Simulation summary

ωB97X-D3(BJ) gives gaseous Si(vinyl)4 (name: tetravinylsilane) a zero-point energy of 4.697 eV.
r2SCAN+rVV10//rev-vdW-DF2 gives SiBrI3* → SiBrI2* + I* on the Si-terminated tetragonal WSi2(112) surface (remark: the same calculation in rev-vdW-DF2 missed its lab check) an apparent activation energy relative to the gas-phase reactant of -2.10 eV.
HSE06-D3//r2SCAN+rVV10 gives SiH(NMe2)3 adsorbed on bare Ge(100), with buckled dimers (p(2×2)) (coverage 0.78 per nm², intact) (remark: the same calculation in r2SCAN+rVV10 missed its lab check) an energy of adsorption, negative when adsorption is favorable of -1.64 eV.
RPBE predicts that Cl substituting for Co at the coincidence interface of B20 CoSi(001) with N-terminated TiN(111) (one solute atom per 1.15 nm², matched at 6:15 surface cells, rotated by 0°, TiN strained by 1.5% and -2.4%) (remark: not checked against measurements; an idealized interface, with no sites tried inside the TiN; the host has moments that may be an artifact; the interface was relaxed in a higher electronic state; the solute relaxes over 1 Å off that site) has a lowest segregation energy, referenced to a substitutional site in bulk CoSi (negative values favour segregation) of -4.10 eV.
LAK on r2SCAN geometries gives a Ga atom (bonded to 4 O; 3.59 Å from the defect) at interstitial H (charge +1; as a hydroxyl; nearest metals Ga at 2.3 Å, Zn at 2.5 Å, Zn at 2.9 Å, In at 3.0 Å and In at 3.1 Å) in amorphous In-Ga-Zn oxide (In:Ga:Zn = 2:2:1) (remark: such values missed their lab check; a learned potential made the glass) a ⁷¹Ga quadrupole coupling C_Q (eQV_zz/h) of 14.9 MHz.
HSE06 hybrid DFT predicts that a vacancy of Si in α-quartz SiO2 [P3221] (charge -1, spin 1/2, about C1 symmetry, nucleus: Si with 4 O at 1.61 to 1.64 Å, 3.68 Å from the atom with the most spin) (remark: this charge is never the stable one; the isotropic part lacks core polarization) has a Si-29 contact hyperfine constant of 0.75 MHz and a ²⁹Si anisotropic HFCC A_aniso (A∥ = A_iso + 2A_aniso) of 0.26 MHz.
PBE0-D3(BJ)//ωB97X-D3(BJ) predicts that the gas-phase ion-pair formation e⁻ + iPrNH2 → NHiPr⁺ (rearranged) + H⁻ + e⁻ (parent molecule: isopropylamine) (remark: not checked against measurements) has a thermodynamic threshold energy at 0 K of 8.35 eV.
HSE06 hybrid DFT gives an O self-interstitial (O_i) in cubic yttria [Ia-3, No. 206] (charge +1, spin 1/2, about C1 symmetry, nucleus: O with 1 O at 1.32 Å and 3 Y at 2.29 to 2.97 Å, part of the defect and with the most spin) a ¹⁷O principal hyperfine coupling constant (smallest in magnitude) of 47.6 MHz, a ¹⁷O A-tensor eigenvalue of intermediate magnitude of 49.9 MHz, a ¹⁷O principal hyperfine coupling constant (largest in magnitude) of -232 MHz and an A_iso^core(¹⁷O) of 77.7 MHz.
r2SCAN meta-GGA gives a free-standing 0.35 nm thick (001) film of Ni2Si [Pnma] (6 atomic layers, both faces Ni-terminated and cut 0.64 Å above the next Si layer, 300 K, current along [010]) (remark: not checked against measurements) a ballistic Landauer conductance per width of 5.53 G₀/nm, a Sharvin conductance per unit area of 1.22 ×10¹⁵ S/m², a ballistic conductance per unit area normalised by its bulk value of 1.88 and a bulk-normalized conductivity (CRTA, same τ as bulk) of 2.40.
r2SCAN+rVV10//rev-vdW-DF2 predicts that the ligand detachment step on RuAl(100) with Al termination (Ru(CH3CH(CH2)CH3)Cl3* → RuCl3* + CH3CH(CH2)CH3*) (remark: the same calculation in rev-vdW-DF2 missed its lab check) has an intrinsic activation energy of the surface step, from the adsorbed reactant of 1.48 eV.
BEEF-vdW on rescaled rev-vdW-DF2 geometries predicts that a single substitutional Ge impurity in the surface plane of Rh(111) (remark: the same calculation in rev-vdW-DF2 missed its lab check on pure metals) has a ΔE_sub (Ge from Ge(s), Rh to Rh(s)) of -1.55 eV and a ΔE_seg (this site minus the equivalent site at 4.3 Å depth) of -0.93 eV.
ωB97X-D3(BJ) predicts that gaseous IrHCl3 (name: trichlorohydridoiridium) has a r(Ir-H) of 1.516 Å, a shortest centre–ligand Ir–Cl bond distance of 2.174 Å, a maximum centre-to-ligand Ir–Cl distance of 2.222 Å, a min ∠Cl-Ir-Cl of 106 °, a maximum Cl-Ir-Cl angle of 147 ° and a Cl–Ir–H angle of 94 °.